*CH₃C(N)CHO + *O → *CH₃C(N)CO + *OH on Cu(111)
functional: optB88-vdW//rev-vdW-DF2
remark: the same calculation in rev-vdW-DF2 missed its lab check
activation barrier from reactants adsorbed at infinite separation: 1.19 eV

parallel bilayer of MoSe2 on WSe2 in AbA AbA stacking, anion positions in capital letters, lowest plane first, strained to remove the lattice mismatch
functional: optB86b-vdW
remark: not checked against measurements; sensitive to the choice of valence shells
energy measured from that of the AbA BcB registry: 73.32 meV per unit cell
vdW gap d_vdW (atomic plane to atomic plane): 3.797 Å

the aqueous cleavage of the Si-O bond of Si(NH2)3-OSiH3 (a cluster model of silicon oxynitride) by water, 3 further explicit waters, in pure water, associative path
functional: r2SCAN-D4/SMD//B3LYP-D4
remark: this method missed its lab check
Gibbs energy change from the isolated reactants to the fourth transition state (silicon–oxygen bond formation) at 25 °C: 37.3 kJ/mol
free energy of the adduct INT4 relative to the isolated reactants at 25 °C: -23.9 kJ/mol
relative free energy ΔG of the Si–O bond-breaking transition state TS5 at 25 °C (separated reactants taken as zero): 21.3 kJ/mol
relative free energy of the product complex (PC) at 25 °C, with the sum of the isolated reactants set to zero: -34.6 kJ/mol

SiO₂(101) (α-cristobalite, single SiOH: 4.9 nm⁻²), surface O atom (bonded to H and Si, and to Hf of the adsorbate; donating an H bond to O; 0.1 Å below the adsorbate-free surface's top heavy atom) beside the adsorbed product of the step O-H* + HfI4 → O-HfI3* + HI, surface concentration Γ = 0.61 nm⁻²
functional: r2SCAN+rVV10
remark: the product may have lower forms
O–H bond length: 0.98 Å
O–Si bond length: 1.68 Å
O–Hf(ads) bond length: 2.35 Å
d(H···O) of the donated H-bond: 2.09 Å

amorphous In-Ga-Zn oxide (In:Ga:Zn = 2:1:1), O atom (bonded to 1 In, 1 Ga and 2 Zn at 1.88 to 2.15 Å), defect-free, quenched sample 7
functional: HSE06 on r2SCAN geometries
remark: such values missed their lab check; a learned potential made the glass
¹⁷O quadrupole coupling constant (C_Q): -2.70 MHz

reaction of [Cu(H₂O)₄]⁺ with C₄H₄NO₂⁻ in water yielding dissolved [Cu(C₄H₄NO₂)(H₂O)] plus 3 H₂O, ligand, in any protonation state: succinimidate
functional: r2SCAN-D4/SMD//B3LYP-D4 with no outer waters
remark: the same calculation in ωB97M-V/SMD missed its lab check; the method's mean absolute error on like measurements is 8.8 log units
log10 K_assoc at T = 25 °C: 13.7

the reaction Al(CH3)2* + MoCl5* → Al(CH3)2Cl* + MoCl4* on Mo(321)
functional: rev-vdW-DF2
remark: this method puts whole depositions too far uphill
reaction energy for separately adsorbed reactants and products: -0.50 eV

NH2NH adsorbed on Ru(0001) precovered with 1.3 dmbd per nm², 1.59 nm² cell, dmbd: 2,3-dimethylbutadiene
functional: rev-vdW-DF2
nearest-neighbour N_ads–Ru_surf distance: 2.12 Å
intramolecular N–H bond length of the adsorbed species: 1.03 Å
internal N-N bond length of the adsorbate: 1.45 Å

Si (silicon) (Fd3̄m), ordered alloy with Ga on 1 of 16 Si sites, Si₁₅Ga (F4̄3m), uncharged cell, pure shear stress on (111) along [112̄], other stresses zero
functional: r2SCAN
change in volume when sheared to 1.4% strain: 0.0 %
change in volume when sheared to 3.5% strain: 0.0 %
change in volume when sheared to 7% strain: -0.1 %
change in volume when sheared to 10.5% strain: -0.3 %
change in volume when sheared to 14% strain: -0.5 %
change in volume when sheared to 17.5% strain: -0.9 %

reaction OH* → H* + O* on Si-terminated ZrSi2(021) (axes c < a < b)
functional: harmonic transition-state theory on rev-vdW-DF2
remark: this method missed its lab check on barriers
log10 k_fwd (s⁻¹) at 200 °C: 3.6
log10 k_fwd (s⁻¹) at 300 °C: 5.2
log10 k_fwd (s⁻¹) at 400 °C: 6.4
log10 of the reverse rate coefficient in s⁻¹ per surface site at 300 °C, for unit coverages of the reacting species: -0.8

adsorbed TiCl₄ on unpassivated Ge(100) with a p(2×2) buckled-dimer reconstruction, molecular adsorption, coverage 0.78 nm⁻²
functional: rev-vdW-DF2//r2SCAN+rVV10
remark: the same calculation in r2SCAN+rVV10 missed its lab check
E_slab+ads − E_slab − E_ads,free: -0.90 eV

CH₂C(C)CH(a) → CH₂CC(a) + CH(a) at the Al-terminated RuAl(100) surface
functional: RPBE//rev-vdW-DF2
activation barrier relative to the adsorbed reactant: 1.27 eV

gas-phase reaction SiH3(NHtBu) → SiH3(NH2) + Me2C=CH2
functional: ωB97M-V//PBE0-D3(BJ)
remark: not checked against measurements
heat of reaction at 298 K (ΔH, negative if exothermic): 63.1 kJ/mol
ΔG (298 K, 1 bar): 11 kJ/mol
ΔG (500 K, 1 bar): -25 kJ/mol
ΔG (700 K, 1 bar): -61 kJ/mol

a free-standing (11-20) film of 6 cation layers cut from α (corundum, R-3c) Al2O3, indexed on a 4.8 × 4.8 × 13.0 Å cell, with 2 × (O replaced by NH) on each face per 36 Å² cell
functional: PBEsol on r2SCAN+rVV10 geometries
remark: not checked against measurements
surface energy σ (mean of both faces, relative to the crystal and free NH3 and H2O at 0 K): 2.79 J m-2
energy relative to the bulk α (corundum, R-3c) phase and free NH3 and H2O at 0 K: 516.3 meV per cation
reaction energy relative to the bare film per O replaced by NH, with NH₃ consumed and H₂O released (negative if favorable): 0.706 eV

B2 AuCd
functional: r2SCAN
remark: the lattice has imaginary phonons at 295 K in one or more functionals
cell parameter a: 3.3522 Å
experiment: a = 3.323 Å (β1 (B2), stable above 60-80 °C)

amorphous InGaZnO₄ generated with a cooling rate of 3 K/ps, O atom (neighbours In at 2.10 Å (which has 5 O), In at 2.14 Å (6 O), In at 2.15 Å (6 O); 2.76 Å from the defect) at an O vacancy holding one H (charge +1; as H on metal; the missing O was bonded to 2 In and 1 Ga; nearest metals Ga at 1.9 Å, In at 2.0 Å, In at 2.4 Å, Ga at 3.3 Å and Zn at 3.4 Å)
functional: LAK ΔSCF on r2SCAN geometries
remark: not checked against measurements; a learned potential made the glass; without the cell's charged background, about 0.2 eV higher per unit of positive charge
O 1s XPS binding energy shift vs. the mean over O atoms in the defect-free film: -0.43 eV

gaseous MgH(OH), name: hydrido(hydroxo)magnesium
functional: ωB97X-D3(BJ)
vibrational zero-point energy: 0.470 eV
lowest harmonic vibrational frequency: 180 1/cm
maximum harmonic wavenumber ν̃_max: 4084 1/cm

the gas-phase dissociative electron attachment e⁻ + AgCl(PMe3) → AgCl⁻ + PMe3
functional: PBE0-D3(BJ)//ωB97X-D3(BJ)
remark: not checked against measurements
thermochemical reaction threshold ΔE(0 K): 0.38 eV

the reaction CH* + O* → OH* + C* on Ni(111)
functional: r2SCAN+rVV10//rev-vdW-DF2
remark: not checked against measurements
reaction energy for separately adsorbed reactants and products: 0.46 eV

amorphous indium zinc oxide with an atomic In:Zn ratio of 1:1, H atom (neighbours Zn at 1.73 Å (which has 3 O), In at 2.14 Å (5 O), In at 2.23 Å (5 O); nearest O at 2.67 and 2.71 Å) at an O vacancy holding one H (charge +1; as H on metal; the missing O was bonded to 3 In and 1 Zn; nearest metals Zn at 2.0 Å, In at 2.2 Å, In at 2.2 Å, In at 2.7 Å and Zn at 3.3 Å)
functional: LAK on r2SCAN geometries
remark: such values missed their lab check, which had only other elements; a learned potential made the glass
²H quadrupole coupling constant C_Q: 0.034 MHz
EFG tensor asymmetry: 0.62

gas-phase reaction SnH3(iPr) → SnH4 + propene
functional: ωB97M(2)//PBE0-D3(BJ)
remark: not checked against measurements
heat of reaction at 298 K (ΔH, negative if exothermic): 91.9 kJ/mol

the reaction IrCl(CO)2* → IrCl(CO)* + CO* on Si-terminated IrSi(011) (axes b < a < c)
functional: rev-vdW-DF2
r(Ir···C) of the scissile bond in the transition structure: 2.88 Å
magnitude of the imaginary vibrational wavenumber at the saddle point, slab kept rigid: 113 1/cm
net atomic Bader charges summed over the adsorbate in the transition state: -1.11 e
change in forward activation energy on including zero-point energy: -0.01 eV

the gas-phase ion-pair formation e⁻ + ScCl3(NCMe) → ScCl3⁻ + MeCN⁺ + e⁻, NCMe: acetonitrile
functional: B2GP-PLYP-D3(BJ)//ωB97X-D3(BJ)
remark: not checked against measurements
thermochemical reaction threshold ΔE(0 K): 11.74 eV

amorphous indium gallium oxide with an atomic In:Ga ratio of 2:1, In atom (neighbours O at 2.06, 2.18, 2.21, 2.34 and 2.52 Å; H at 1.76 Å; nearest metal Ga at 3.25 Å; 1.76 Å from the defect) at interstitial H (charge -1; as H on metal; nearest metals In at 1.8 Å, In at 2.2 Å, Ga at 2.3 Å, In at 2.6 Å and Ga at 3.5 Å)
functional: HSE06 ΔSCF on r2SCAN geometries
remark: not checked against measurements; a learned potential made the glass; usually not the lowest form at this charge; without the cell's charged background, about 0.2 eV higher per unit of positive charge
In 3d XPS binding energy shift vs. the mean over In atoms in the defect-free film: -0.09 eV